crystal & symmetry & system & method & remark & formation energy [eV] \\
\hline
RuPt$_{14}$Pd & P4/mmm & neutral Ru$_\text{Pt}$ (site 2 of 5), 32-atom supercell, referenced to the pure elements & PET-MAD-S 1.6 (machine-learned potential) & - & 0.49 \\
CaAuZnGa$_{2}$ & Imm2 & neutral Vac$_\text{Ga}$ (5-fold site), 25-atom supercell, referenced to the pure elements & SevenNet-l3i5 (machine-learned potential) & - & 0.81 \\
In3GaAs4 & P3m1 & neutral Ga-on-In antisite (site 2 of 3), 32-atom cell, from the pure elements & rev-vdW-DF2 & doubtful: it includes the strain energy of another functional's geometry & -0.27 \\
La$_{3}$Rh$_{2}$AgIn$_{3}$ & P31m & neutral Vac$_\text{La}$, 27-atom supercell, referenced to the pure elements & HSE06 & doubtful: it includes the strain energy of another functional's geometry & 3.03 \\